Simulation summary

r2SCAN run on a-InGaZnO₄ obtained at a quenching rate of 3 K ps⁻¹, O atom (bonded to 1 In, 2 Ga and 1 Zn; 2.83 Å from the defect) at an O vacancy (charge +2; the missing O was bonded to 1 In, 1 Ga and 2 Zn; nearest metals Zn at 2.2 Å, In at 2.5 Å, Ga at 2.7 Å, Zn at 3.0 Å and In at 3.5 Å) (remark: not checked against measurements; a learned potential made the glass; includes a lasting rearrangement of the glass; without the cell's charged background, about 0.2 eV higher per unit of positive charge; with the core hole its sign may differ) finished: initial-state ΔBE(O 1s) vs. the O mean in the defect-free film = 0.58 eV, O 1s binding energy shift in the initial-state approximation, relative to the same atom without the defect = 0.24 eV
r2SCAN run on a-InGaZnO (In:Ga:Zn = 1:1:4), O atom (bonded to 1 In, 1 Ga and 1 Zn; 1.72 Å from the defect) at interstitial H (charge -1; as a hydroxyl; nearest metals Zn at 2.4 Å, Zn at 2.6 Å, Zn at 2.6 Å, Ga at 2.7 Å and In at 2.7 Å) (remark: not checked against measurements; a learned potential made the glass; the structure isn't a minimum in HSE06; it may ionize in a larger cell; metals trap two of the electrons, and in HSE06 such forms are almost never as stable as charge +1; without the cell's charged background, about 0.2 eV higher per unit of positive charge; with the core hole its sign may differ) finished: initial-state ΔBE(O 1s) vs. the O mean in the defect-free film = 0.08 eV, O 1s binding energy shift in the initial-state approximation, relative to the same atom without the defect = 0.43 eV
r2SCAN run on amorphous In2O3, O atom (bonded to 3 In; 3.94 Å from the defect) at interstitial H (charge -1; as H on metal; nearest metals In at 1.9 Å, In at 2.0 Å, In at 2.9 Å, In at 3.1 Å and In at 3.1 Å) (remark: not checked against measurements; a learned potential made the glass; usually not the lowest form at this charge; without the cell's charged background, about 0.2 eV higher per unit of positive charge; with the core hole its sign may differ) finished: initial-state ΔBE(O 1s) vs. the O mean in the defect-free film = 0.18 eV, O 1s binding energy shift in the initial-state approximation, relative to the same atom without the defect = 0.04 eV
r2SCAN run on a-InGaZnO (In:Ga:Zn = 2:1:1), O atom (bonded to 1 In, 1 Ga and 1 Zn; 3.07 Å from the defect) at an O vacancy holding one H (charge +1; as H on metal; the missing O was bonded to 1 In and 2 Ga; nearest metals Ga at 1.8 Å, In at 2.0 Å, Ga at 2.7 Å, Zn at 3.2 Å and In at 3.3 Å) (remark: not checked against measurements; a learned potential made the glass; without the cell's charged background, about 0.2 eV higher per unit of positive charge; with the core hole its sign may differ) finished: initial-state ΔBE(O 1s) vs. the O mean in the defect-free film = 0.04 eV, O 1s binding energy shift in the initial-state approximation, relative to the same atom without the defect = -0.09 eV
r2SCAN run on amorphous indium-zinc oxide (1:3 In:Zn), O atom (neighbours Zn at 1.95 Å (which has 5 O), Zn at 1.96 Å (4 O), Zn at 1.97 Å (5 O), Zn at 1.97 Å (4 O)), pristine, quenched model 2 (remark: not checked against measurements; a learned potential made the glass) finished: initial-state ΔBE(O 1s) vs. the O mean in the defect-free film = -0.01 eV
r2SCAN run on amorphous indium-zinc oxide (2:1 In:Zn), O atom (bonded to 1 In and 3 Zn; 2.82 Å from the defect) at an O vacancy holding one H (charge +1; as H on metal; the missing O was bonded to 2 In and 2 Zn; nearest metals In at 2.1 Å, Zn at 2.2 Å, Zn at 2.6 Å, In at 2.6 Å and Zn at 3.3 Å) (remark: not checked against measurements; a learned potential made the glass; without the cell's charged background, about 0.2 eV higher per unit of positive charge; with the core hole its sign may differ) finished: initial-state ΔBE(O 1s) vs. the O mean in the defect-free film = -0.24 eV, O 1s binding energy shift in the initial-state approximation, relative to the same atom without the defect = -0.27 eV
r2SCAN run on amorphous indium-zinc oxide (1:2 In:Zn), O atom (bonded to 3 In and 1 Zn; 3.08 Å from the defect) at an O vacancy (charge 0; the missing O was bonded to 2 In and 3 Zn; nearest metals Zn at 2.0 Å, In at 2.0 Å, Zn at 2.1 Å, In at 2.2 Å and Zn at 2.5 Å) (remark: not checked against measurements; a learned potential made the glass; it may ionize in a larger cell; with the core hole its sign may differ) finished: initial-state ΔBE(O 1s) vs. the O mean in the defect-free film = -0.29 eV, O 1s binding energy shift in the initial-state approximation, relative to the same atom without the defect = 0.12 eV
r2SCAN run on a-InGaZnO (In:Ga:Zn = 4:1:1), O atom (bonded to 3 In; to 3 In and 1 Ga without the defect; 2.72 Å from the defect) at an O vacancy holding one H (charge +1; as H on metal; the missing O was bonded to 1 In and 2 Ga; nearest metals Ga at 1.8 Å, In at 2.3 Å, Ga at 2.7 Å, In at 3.6 Å and In at 3.6 Å) (remark: not checked against measurements; a learned potential made the glass; without the cell's charged background, about 0.2 eV higher per unit of positive charge; with the core hole its sign may differ) finished: initial-state ΔBE(O 1s) vs. the O mean in the defect-free film = -0.15 eV, O 1s binding energy shift in the initial-state approximation, relative to the same atom without the defect = 0.10 eV
r2SCAN run on a-InGaZnO (In:Ga:Zn = 1:3:6), O atom (bonded to 1 In, 1 Ga and 2 Zn; 2.48 Å from the defect) at an O vacancy (charge +2; the missing O was bonded to 1 Ga and 3 Zn; nearest metals Zn at 2.0 Å, Zn at 2.5 Å, Zn at 2.7 Å, Ga at 2.8 Å and Ga at 3.1 Å) (remark: not checked against measurements; a learned potential made the glass; includes a lasting rearrangement of the glass; without the cell's charged background, about 0.2 eV higher per unit of positive charge; with the core hole its sign may differ) finished: initial-state ΔBE(O 1s) vs. the O mean in the defect-free film = 0.34 eV, O 1s binding energy shift in the initial-state approximation, relative to the same atom without the defect = -0.04 eV
r2SCAN run on Ga₂O₃ in the amorphous phase, O atom (bonded to 4 Ga; 2.91 Å from the defect) at interstitial H (charge +1; as a hydroxyl; nearest metals Ga at 2.3 Å, Ga at 2.6 Å, Ga at 2.7 Å, Ga at 2.8 Å and Ga at 2.9 Å) (remark: not checked against measurements; a learned potential made the glass; includes a lasting rearrangement of the glass; without the cell's charged background, about 0.2 eV higher per unit of positive charge; with the core hole its sign may differ) finished: initial-state ΔBE(O 1s) vs. the O mean in the defect-free film = 0.23 eV, O 1s binding energy shift in the initial-state approximation, relative to the same atom without the defect = 0.20 eV
r2SCAN run on amorphous In-Ga-Zn oxide (In:Ga:Zn = 10:1:1), O atom (bonded to 3 In and 1 Ga; 2.86 Å from the defect) at an O vacancy (charge 0; the missing O was bonded to 4 In; nearest metals In at 1.7 Å, In at 2.3 Å, In at 2.6 Å, In at 2.7 Å and Ga at 3.4 Å) (remark: not checked against measurements; a learned potential made the glass; it may ionize in a larger cell; with the core hole its sign may differ) finished: initial-state ΔBE(O 1s) vs. the O mean in the defect-free film = 0.02 eV, O 1s binding energy shift in the initial-state approximation, relative to the same atom without the defect = 0.21 eV
r2SCAN run on a-InGaZnO (In:Ga:Zn = 3:1:1), O atom (bonded to 3 In and 1 Zn; 3.04 Å from the defect) at an O vacancy (charge 0; the missing O was bonded to 2 In and 1 Zn; nearest metals In at 1.3 Å, In at 2.2 Å, Zn at 2.8 Å, Ga at 3.2 Å and In at 3.5 Å) (remark: not checked against measurements; a learned potential made the glass; includes a lasting rearrangement of the glass; with the core hole its sign may differ) finished: initial-state ΔBE(O 1s) vs. the O mean in the defect-free film = 0.15 eV, O 1s binding energy shift in the initial-state approximation, relative to the same atom without the defect = -0.22 eV
r2SCAN run on a-InGaZnO (In:Ga:Zn = 1:3:2), O atom (bonded to 3 Ga and 1 Zn; 3.50 Å from the defect) at interstitial H (charge -1; as H on metal; nearest metals In at 1.8 Å, Ga at 2.7 Å, Ga at 2.7 Å, Zn at 2.8 Å and Zn at 2.9 Å) (remark: not checked against measurements; a learned potential made the glass; usually not the lowest form at this charge; without the cell's charged background, about 0.2 eV higher per unit of positive charge; with the core hole its sign may differ) finished: initial-state ΔBE(O 1s) vs. the O mean in the defect-free film = -0.26 eV, O 1s binding energy shift in the initial-state approximation, relative to the same atom without the defect = -0.03 eV
r2SCAN run on a-InGaZnO (In:Ga:Zn = 3:1:2), O atom (bonded to 3 In and 1 Ga; 3.73 Å from the defect) at interstitial H (charge -1; as H on metal; nearest metals Ga at 1.6 Å, In at 2.2 Å, Zn at 3.2 Å, Zn at 3.3 Å and Zn at 3.3 Å) (remark: not checked against measurements; a learned potential made the glass; usually not the lowest form at this charge; without the cell's charged background, about 0.2 eV higher per unit of positive charge; with the core hole its sign may differ) finished: initial-state ΔBE(O 1s) vs. the O mean in the defect-free film = -0.16 eV, O 1s binding energy shift in the initial-state approximation, relative to the same atom without the defect = 0.04 eV
r2SCAN run on amorphous indium-gallium oxide (2:1 In:Ga), O atom (bonded to 3 In; to 3 In and 1 Ga without the defect; 1.54 Å from the defect) at interstitial H (charge +1; as a hydroxyl; nearest metals Ga at 2.3 Å, Ga at 2.5 Å, In at 2.7 Å, In at 3.1 Å and In at 3.3 Å) (remark: not checked against measurements; a learned potential made the glass; includes a lasting rearrangement of the glass; without the cell's charged background, about 0.2 eV higher per unit of positive charge; with the core hole its sign may differ) finished: initial-state ΔBE(O 1s) vs. the O mean in the defect-free film = -0.20 eV, O 1s binding energy shift in the initial-state approximation, relative to the same atom without the defect = -0.48 eV
r2SCAN run on a-InGaZnO (In:Ga:Zn = 4:2:3), O atom (bonded to 1 In, 1 Ga and 2 Zn; to 1 In, 1 Ga and 1 Zn without the defect; 2.80 Å from the defect) at an O vacancy holding two H (charge 0; as two H on metals; the missing O was bonded to 2 In and 2 Ga; nearest metals Ga at 1.7 Å, Ga at 2.2 Å, In at 2.4 Å, In at 2.4 Å and Zn at 3.6 Å) (remark: not checked against measurements; a learned potential made the glass; with the core hole its sign may differ) finished: initial-state ΔBE(O 1s) vs. the O mean in the defect-free film = -0.16 eV, O 1s binding energy shift in the initial-state approximation, relative to the same atom without the defect = 0.13 eV